At the r²SCAN level, fluorine incorporated in place of oxygen in a low-density amorphous InGaZnO₄ network (mass density 5.24 g/cm³) (charge +1, as a fluoride ion, with F bonded to Ga at 1.90 Å, In at 2.30 Å, Zn at 2.35 Å) (remark: a learned potential made the glass) shows a highest harmonic LVM wavenumber of the defect in a rigid host of 419 cm⁻¹ and a Bader effective charge of that F of -0.79 e.